gaseous Al(SiMe3)Cl, name: chloro(trimethylsilyl)aluminium / ωB97M-V//ωB97X-D3(BJ) (remark: not checked against measurements) / vertical ionization energy: 6.82 eV / EA_v: 1.10 eV / adiabatic electron affinity E_ea: 1.60 eV / negative-ion vertical detachment energy: 1.90 eV
gaseous SrH2, name: strontium dihydride / CCSD(T)//ωB97X-D3(BJ) (remark: not checked against measurements) / vertical ionization energy: 7.70 eV / AIE (cation rearranges): 5.25 eV / EA_v: 0.60 eV / adiabatic electron affinity E_ea: 0.71 eV / negative-ion vertical detachment energy: 0.78 eV
gaseous CHF2Cl, name: chlorodifluoromethane / ωB97M-V//ωB97X-D3(BJ) / vertical ionization energy: 12.48 eV
gaseous W(tBu)Cl5, name: (tert-butyl)pentachlorotungsten / B2GP-PLYP-D3(BJ)//ωB97X-D3(BJ) (remark: not checked against measurements) / vertical ionization energy: 9.30 eV / AIE (cation rearranges): 6.97 eV / EA_v: 3.19 eV / adiabatic electron affinity E_ea: 3.51 eV / negative-ion vertical detachment energy: 3.66 eV
gaseous GeMe3(CF3), name: trimethyl(trifluoromethyl)germane / PBE0-D3(BJ)//ωB97X-D3(BJ) (remark: not checked against measurements) / vertical ionization energy: 10.50 eV / adiabatic ionisation energy: 9.23 eV
gaseous Ru(CO)5, name: pentacarbonylruthenium / ωB97M-V//ωB97X-D3(BJ) (remark: not checked against measurements) / vertical ionization energy: 8.44 eV / adiabatic ionisation energy: 7.39 eV / adiabatic electron affinity E_ea: 0.56 eV / negative-ion vertical detachment energy: 1.77 eV